| Crystal | Space group | System | Method | Calculated electronic band gap [eV] | experimental value |
|---|---|---|---|---|---|
| TiSe3 | Cmcm | - | GFN1-xTB (tight binding) | 0.00 | - |
| WCu5Al4 | P4/mmm, No. 123 | - | HSE | 0.00 | - |
| Cs2ZnCl4 | I4/mmm, No. 139 | - | r²SCAN | 4.02 | - |
| InP | P-6m2, No. 187 | - | HSE | 0.00 | InP (zincblende, F-43m): band gap = 1.34 eV (300 K, direct) |
| TaRu2Cu | Fm-3m, No. 225 | - | HSE | 0.00 | - |
| MgCdZn3S5 | R3m, No. 160 | -1% [1-100] uniaxial strain | HSE | 2.86 | - |
| CuPt-ordered GaAlAs2 | R3m | - | LDA | 0.83 | - |
| NaLi2SbBr6 | R-3, No. 148 | - | HSE | 3.71 | - |